First-principles data

ScInTe3 in R3m by DFT (r2SCAN) -> volumetric mass density 5.29 g/cc, energy relative to competing phases 11 meV per atom, crystal binding energy relative to isolated atoms 3.59 eV atom⁻¹